AuInSe₂ [#1] was studied in PBEsol, where its formation energy equals -0.27 eV per atom.
epsilon-InSe [P-6m2] (+1% uniaxial strain along [11-20]) was studied in MACE-MPA-0+D3(BJ) (machine-learned potential), where its volume equals 30.3 Å³ per atom.
Within HSE06, SbTe₅ [#10] (+3% (001) biaxial strain) (remark: without LO-TO splitting) is found to have a highest zone-center phonon of 148 cm⁻¹.
Within PBEsol, YAlPAs [#9] is found to have a bulk modulus of 65 GPa.
Mg₃Y [#221] was studied in PBEsol, where its density of states within about 0.2 eV of the Fermi level equals 0.899 states/eV per atom, its mean Fermi velocity equals 4.384 10⁵ m/s, its Drude plasma energy (mean over directions) equals 4.774 eV and its resistivity times mean free path, ρλ (mean over directions) equals 11.21 10⁻¹⁶ Ω m².
Within r2SCAN+rVV10, CsCl-type IrAl (+2.25% (110) biaxial strain) is found to have a density of states within about 0.2 eV of the Fermi level of 0.299 states/eV per atom, a mean Fermi velocity of 3.563 10⁵ m/s, an energy relative to the unstrained cell of 18.27 meV/atom and a mean in-plane stress, positive in tension of 9.136 GPa.
Within r2SCAN+SOC, Nb₉Fe₂Ru [#12] (-1% (001) biaxial strain) is found to have a density of states within about 0.4 eV of the Fermi level of 0.681 states/eV per atom, an energy relative to the unstrained cell of 3.200 meV/atom and a mean in-plane stress, positive in tension of -3.171 GPa.
Within HSE06, CsCo₂P₂ [#139] is found to have an elastic constant C33 of 88.35 GPa, an elastic constant C44 of 34.85 GPa, a Poisson's ratio (Hill average) of 0.194, a longitudinal speed of sound in a polycrystal of 4.972 km/s, a transverse speed of sound in a polycrystal of 3.063 km/s and an elastic Debye temperature of 375.6 K.
TaRuNiCu [#47] was studied in HSE06 (remark: without LO-TO splitting), where its highest zone-center phonon equals 262 cm⁻¹.
Within PBEsol, ZrTa2Mo [P4/mmm] is found to have an elastic constant C13 of 127.8 GPa, an elastic constant C33 of 214.0 GPa, an elastic constant C44 of 38.30 GPa, a Drude plasma energy (mean over directions) of 6.041 eV, a Drude plasma energy (in the basal plane) of 6.423 eV and a Drude plasma energy (along c) of 5.195 eV.
Within r2SCAN+D3(BJ), HfSn2S5Se [Cm] (-4.5% uniaxial strain along [001]) is found to have a volume of 23.2 Å³ per atom.
Within r²SCAN, La3CuSnSe7 [P63] (+1.2% biaxial strain in the (0001) plane) is found to have a strain normal to the (0001) plane of -1.347 %.
Within PBEsol, TaFeIrAl [#216] is found to have a density of states within about 0.2 eV of the Fermi level of 0.425 states/eV per atom, a mean Fermi velocity of 3.157 10⁵ m/s, a spin polarisation near the Fermi level of 91.48 %, a shear modulus (Hill average) of 75.69 GPa, a Young's modulus (Hill average) of 205.8 GPa and an elastic constant C11 of 295.7 GPa.
Within PBEsol, AgCuZnSiSe4 [I-4] (-1% biaxial strain in the (100) plane) (remark: without LO-TO splitting) is found to have a highest zone-center phonon of 393 cm⁻¹.
Within WC, Sc₅Co₄Cu [#123] is found to have a density of states within about 0.2 eV of the Fermi level of 0.524 states/eV per atom.
La4Rh4PbSi3 [I4mm] (on the lattice of Y4Rh4PbSi3) was studied in r²SCAN, where its mean distance to the nearest neighbour equals 2.641 Å and its mean distance from the La site to its first shell of neighbours equals 3.132 Å.
As measured, SiC (3C, F-43m) at ambient pressure has a smallest direct gap of 5.8 eV (X5v-X1c critical point transition, assigned with band calculation, reflectivity). SiC [Imm2] (at 5 GPa) was studied in GW (G0W0@HSE06), where its theoretical smallest direct gap equals 2.705 eV.
Within SCAN0, CsNa2Sb [R3m] is found to have a theoretical smallest direct gap of 1.410 eV.
Within EAM (force field), Ti₃Cu₂Al₃ [#156] is found to have a lowest optical phonon at the zone centre (negative if imaginary) of 49.79 cm⁻¹.
Li₄AgCl₅ [#160] (using the Li₄AgBr₅ cell parameters) was studied in PBE0-1/3, where its theoretical band gap equals 5.59 eV.
Nb₄Co₃Ir₅ [#10] was studied in r²SCAN (remark: doubtful), where its formation energy equals -0.31 eV per atom.
MgAg₃B [#194] was studied in PET-OMAD-S (machine-learned potential), where its elastic constant C44 equals 49.87 GPa, its Poisson's ratio (Hill average) equals 0.333, its longitudinal speed of sound in a polycrystal equals 4.531 km/s, its transverse speed of sound in a polycrystal equals 2.267 km/s and its elastic Debye temperature equals 305.1 K.
Hf₂Ir [#139] was studied in LDA, where its density of states within about 0.2 eV of the Fermi level equals 0.636 states/eV per atom and its mean Fermi velocity equals 3.975 10⁵ m/s.
Within PET-MAD-S 1.6 (machine-learned potential), Cd₂Zn₃O₅ [#8] (uniaxial strain ∥ [100]: -2.4%) is found to have a lowest optical phonon at the zone centre (negative if imaginary) of 53.52 cm⁻¹.
Within PBEsol, Cs₂TaNbO₆ [#160] is found to have an electron effective mass of 1.48 electron masses.
GeSi₄C₅ [#160] was studied in r²SCAN, where its density equals 3.822 g/cm³, its mean distance to the nearest neighbour equals 1.890 Å, its lattice constant a equals 3.111 Å, its lattice constant c equals 38.11 Å and its mean distance from the Ge site to its 4 nearest neighbours equals 1.943 Å.
KLi₂Sb [#225] was studied in HSE12, where its lowest optical phonon at the zone centre (negative if imaginary) equals 125.2 cm⁻¹.
Within r²SCAN, TaIr₂Cu [#139] (+1.6% (001) biaxial strain) is found to have a density of states within about 0.2 eV of the Fermi level of 0.423 states/eV per atom, a mean Fermi velocity of 6.012 10⁵ m/s, an energy relative to the unstrained cell of 4.558 meV/atom and a mean in-plane stress, positive in tension of 3.166 GPa.
Within HSE06, ScSb [P63/mmc] (at 1 GPa) is found to have a density of states within about 0.2 eV of the Fermi level of 0.147 states/eV per atom.
MgIr₂Ga [#123] was studied in r²SCAN (remark: without LO-TO splitting), where its highest zone-center phonon equals 355 cm⁻¹.
Experiment gives SiO2 (amorphous) a Poisson's ratio of 0.17. Experiment gives SiO2 (amorphous, fused quartz) a transverse speed of sound of 3764 m/s. Experiment gives SiO2 (quartz) a Debye temperature of 567 K (298 K, from elastic constants, from room-temperature elastic data). Experiment gives SiO2 (quartz, P3121) a longitudinal speed of sound of 5.73 km/s (natural quartz). pyrite-type SiO2 [Pa-3] was studied in r²SCAN, where its Poisson's ratio (Hill average) equals 0.217, its longitudinal speed of sound in a polycrystal equals 12.20 km/s, its transverse speed of sound in a polycrystal equals 7.336 km/s and its elastic Debye temperature equals 1244 K.
Within PBEsol, scheelite-type YAsO4 [I41/a] is found to have a formation energy of -2.48 eV per atom.